First-principles data

formula; symmetry; system; theory; calculated gap between filled and empty levels [eV]
Ge11Si; P-4m2; neutral Vac_Ge defect (site 5 of 6), 48-atom host supercell; HSE; 0.000